Within HSE06 on r²SCAN geometries, a Ga atom (bonded to 5 O; to 4 O without the defect; 2.59 Å from the defect) at interstitial H (charge +1; as a hydroxyl; nearest metals Ga at 2.4 Å, Zn at 2.5 Å, Ga at 2.6 Å, Ga at 3.0 Å and Ga at 3.1 Å) in amorphous Ga-Zn oxide (Ga:Zn = 2:1) (remark: such values missed their lab check; a learned potential made the glass) is found to have a quadrupole coupling C_Q of ⁷¹Ga of -19.4 MHz.
The reaction Si-O + H2 → Si-H + H-O of one molecule with one Si-O bond in x = 1.75 composition of a-SiOₓ modeled by Si40O70 (scissile bond of 1.63 Å chosen to give a low-energy product, attacked Si center 4-fold coordinated by O, departing O 2-fold by Si with a bond angle of 139°) was studied in PBE0-D3(BJ) on r²SCAN+rVV10 geometries (remark: the glass is a bond-switching model), where its calculated gap of the cell at Γ (before the molecule comes) equals 6.37 eV, its calculated gap of the cell at Γ (with the molecule beside it, before it reacts) equals 6.37 eV, its calculated gap of the cell at Γ (at the transition state) equals 6.42 eV and its calculated gap of the cell at Γ (in the product) equals 6.42 eV.